DFT-r2SCAN run on CrTiHf₃N₄ (Cm) finished: average nearest-neighbor distance around Ti (CN = 5) = 2.180 Å, average nearest-neighbor distance around Hf (CN = 5) = 2.207 Å
SOGGA run on Nb₂Y₅O₁₂ (C2/m) finished: electronic density of states near the Fermi level (within about 0.4 eV) = 0.081 states/eV per atom
DFT-PBEsol run on ZnMg₃C₄N₈ (R3̄m) finished: formation energy per atom = -0.50 eV atom⁻¹
r2SCAN+D4 run on SrHOCl (112̄0) surface (P6₃mc), 8.2 Å thin film finished: ionization energy = 6.22 eV
DFT (LDA) run on Mo₂Ta (110) surface (P4/mmm), 6.7 Å thin film finished: electronic density of states near the Fermi level (within about 0.2 eV) = 1.196 states/eV per atom
DFT (LDA) run on ordered GaSe₀.₃₇₅S₀.₆₂₅ (P3m1), neutral Se vacancy (site 2 of 3), relative to the pure elements, supercell of 48 atoms (remark: doubtful: it includes the strain energy of another functional's geometry) finished: formation energy E_f = 2.62 eV
r2SCAN0 run on LiAgCl2 (P-4m2), S substituting for Cl, 1 in 16 (remark: doubtful) finished: calculated widest gap in the density of states around EF = 2.721 eV
DFT-HSE06 run on Ru₃Nb₂Ta₁₀ (Cm) (remark: doubtful: it includes the strain energy of another functional's geometry) finished: enthalpy of mixing ΔH_mix from the R3̄m end members Nb₄Ru and Ta₄Ru = -22.59 meV per atom
MACE-MPA-0 (machine-learned potential) run on MoCo₂Si₃ (R3m) finished: lowest Γ-point phonon frequency excluding acoustic modes (imaginary reported as negative) = 108.3 cm^-1
r2SCAN+SOC run on BaAg6In6 (C2/m), neutral In vacancy (site 2 of 3), 26-atom cell finished: electronic density of states near the Fermi level (within about 0.4 eV) = 0.361 states/eV per atom
DFT-PBEsol run on Fe₂MgO₄ (P2/m), Ru at the Fe position, sublattice concentration 1/8 finished: substitution energy = 2.89 eV
DFT-HSE06 run on ScZr12Al3 (P4/mmm), neutral Zr vacancy (site 5 of 5), 32-atom cell finished: electronic density of states near the Fermi level (within about 0.4 eV) = 0.837 states/eV per atom